Simulation summary

Task: estimate the r²SCAN-D4//ωB97X-D3(BJ) result for the gas-phase dissociative ionization e⁻ + SiF3(NEtMe) → SiF3⁺ + NEtMe + 2 e⁻ (remark: not checked against measurements).
Answer: thermochemical threshold at 0 K 13.40 eV

Q: What does PBEsol ΔSCF on r²SCAN+rVV10 geometries give for a C atom (bonded to 3 C and Ru; one of 3 alike) of intact adsorbed (2,4-dimethylpentadienyl)(ethylcyclopentadienyl)ruthenium on hydroxylated monoclinic HfO2(-111), with 2.3 terminal OH and 2.3 bridging OH per nm² (coverage 0.76 per nm²) (remark: its lab check passed, but had no case like this)?
A: The C 1s XPS peak position on a binding-energy scale zeroed at the adsorbate-free surface's vacuum level and calibrated with one measured line is 290.27 eV.

Task: estimate the r²SCAN on HSE06 geometries result for a gallium-for-hafnium substitution in Hf1 O4 Zr1 in Pc (polar orthorhombic phase, Hf and Zr in alternate (001) planes, charge 0, spin 1/2, about C1 symmetry, nucleus: Hf with 7 O at 2.03 to 2.28 Å, 4.7 Å from the atom with the most spin) (remark: a lower, rearranged state exists; the isotropic part lacks core polarization).
Answer: A_iso(¹⁷⁷Hf) 2.41 MHz and axial hyperfine constant b of hafnium-177 with A∥ = a + 2b 1.01 MHz

Task: estimate the HSE06//r²SCAN+rVV10 result for the (101̄0) surface of wurtzite ZnO with 1.5 HF per nm² adsorbed on the bare surface (cell area 1.34 nm²).
Answer: ΔV_vac relative to the unmodified surface, referenced to the bulk-like potential in the slab interior 0.63 eV

Q: What does transition-state theory on rev-vdW-DF2//r²SCAN+rVV10 give for the reaction Ru(PhEt)(Et-chd·H)* + H2 → Ru(Et-chd·H)(H2)* + PhEt on a-SiO₂ with 4.1 OH groups per nm² after chemisorption of Ru(PhEt)(Et-chd) at a surface O-H site to form O-Ru(PhEt)(Et-chd·H)* (1.45 nm² supercell, gas pressure 10 Pa) (remark: not checked against measurements; a lower path may exist; from a constrained structure, not a true saddle; one patch of a glass that a learned potential made; the precursor's own reaction is doubtful; the slab has a lower form; with estimated vibrations)?
A: The log10 of the site-normalized net reaction rate in s⁻¹ at 150 °C, with competing channels neglected is -22.2, the log10 of the site-normalized net reaction rate in s⁻¹ at 250 °C, with competing channels neglected is -17.3, the log10 of the site-normalized net reaction rate in s⁻¹ at 350 °C, with competing channels neglected is -13.9 and the log10 of the site-normalized net reaction rate in s⁻¹ at 450 °C, with competing channels neglected is -11.5.

Task: estimate the harmonic transition-state theory on optB88-vdW//rev-vdW-DF2 result for the reaction BI* + H* → HI* + B* on Mo(321) (remark: the same calculation in rev-vdW-DF2 missed its lab check on barriers; only an estimate, as no saddle converged).
Answer: log10 of the forward rate constant in site⁻¹ s⁻¹ at 200 °C and unit coverages 2.9, log10 of the forward rate constant in site⁻¹ s⁻¹ at 300 °C and unit coverages 4.8 and log10 of the forward rate constant in site⁻¹ s⁻¹ at 400 °C and unit coverages 6.2

Task: estimate the ωB97M-V//r²SCAN+rVV10 with a CCSD(T) cluster correction result for the reaction H* + H* → H2(g) (recombinative desorption; both atoms leave one Si atom) with both atoms from the first of two neighbouring top atoms that aren't dimerised (SiH-H and GeH-H) on H-covered Si(001)-2×1 (surface supercell of 2.36 nm²) (remark: not checked against measurements).
Answer: net reaction energy to the desorbed, separated products 1.84 eV and energy change of reaction up to the adsorbed products 2.09 eV

Q: What does RPBE on r²SCAN+rVV10 geometries give for isolated Sr atom on substrate-free 1H-MoS₂ single layer with a through-thickness S divacancy, one S atom missing from each face at the same lateral site (remark: not checked against measurements)?
A: The barrier to cross the sheet from its landing position is 7.37 eV.